{"formula": "L10 NiCu", "sg": "P4/mmm, no. 123", "xc": "DFT-PBEsol", "mean atomic volume [Å³/atom]": 10.8}
{"formula": "SnGe₂SiO₈", "sg": "C2/m, no. 12", "case": "+0.5% biaxial strain in the (001) plane", "xc": "MACE-MPA-0 (machine-learned potential)", "mean atomic volume [Å³/atom]": 10.0}
{"formula": "PdNi2Sn", "sg": "Fm-3m", "xc": "revPBE", "mean atomic volume [Å³/atom]": 14.6}
{"formula": "C14 ZrMn₂", "case": "no spin", "xc": "DFT-PBEsol", "mean atomic volume [Å³/atom]": 13.7}
{"formula": "Zn₄SSe₂Te", "sg": "Cm, no. 8", "xc": "PET-OMAD-S (machine-learned potential)", "mean atomic volume [Å³/atom]": 22.8}
{"formula": "Pt5AgCu3Al3", "sg": "P2/m", "case": "-2% biaxial strain in the (100) plane", "xc": "MACE-MPA-0 (machine-learned potential)", "mean atomic volume [Å³/atom]": 14.0}
{"formula": "Ga₂NP", "sg": "Pm, no. 6", "xc": "DFT-PBEsol", "mean atomic volume [Å³/atom]": 15.4}
{"formula": "ordered YMg₁.₅Cd₂.₅", "sg": "Amm2, no. 38", "xc": "optB88-vdW", "mean atomic volume [Å³/atom]": 24.0}